At the r2SCAN+rVV10 level, hydroxylated α-Al2O3(0001), with 15.3 bridging OH per nm², after adsorbing 5.8 HF per nm² (1.37 nm² cell) (remark: a rebuilt layer, which a real surface needn't reach) shows an avg. Bader partial charge prior to modification, surface Al binding 1 added F of 2.60 e, a q_Al from Bader analysis, averaged over surface Al with 1 bonded added F, after modification of 2.61 e, an average initial length of the Al–O back bonds left unbroken by the modification, for surface Al atoms that bond to 1 added F of 1.896 Å and a mean d(Al–O) of intact back bonds, post-modification, surface Al with 1 added F of 1.888 Å.